Co2CaSiGe (I4mm, No. 107) by PET-OMat-S (machine-learned potential) → bulk modulus 100 GPa
Ni5Mo (F-43m, No. 216) by PBEsol → bulk modulus 251 GPa
Sc3Pt2Ag3 (P-62m) by SevenNet-l3i5 (machine-learned potential) → bulk modulus 105 GPa
GaCd2AgTe4 (Pm, No. 6) by PET-MAD-S 1.6 (machine-learned potential) → bulk modulus 39 GPa
Co6WTa3 (P1, No. 1) by PET-OMat-S (machine-learned potential) → bulk modulus 230 GPa
Zn3HgTe4 (Cm, No. 8) by MACE-MPA-0 (machine-learned potential) → bulk modulus 42 GPa
MgSiSbAs (I212121, No. 24) by PET-OMAD-S (machine-learned potential) → bulk modulus 51 GPa
Al2Cu2TeSeS2 (P1, No. 1) by PET-MAD-S 1.6+D3(BJ) (machine-learned potential) → bulk modulus 72 GPa
InZr4Sc (Cmmm, No. 65) by PBEsol → bulk modulus 88 GPa
Cu2Rb3CsAs2 (Pm, No. 6) by PBEsol → bulk modulus 19 GPa
Zn2Si2P3Sb (C2, No. 5) by HSE06 → bulk modulus 80 GPa
ZrAuInTe3 (P21/m, No. 11) by PBEsol → bulk modulus 34 GPa
Co3FeMn2Sc2C2 (Fmmm, No. 69) by PET-OMat-S (machine-learned potential) → bulk modulus 184 GPa
PdRb2H2 (I4/mmm, No. 139) by r²SCAN → bulk modulus 17 GPa
NiRu4Hf5 (P4/mmm, No. 123) by MACE-MPA-0 (machine-learned potential) → bulk modulus 175 GPa
ScNa2SbSe2S2 (P2/m, No. 10) by SG4 → bulk modulus 46 GPa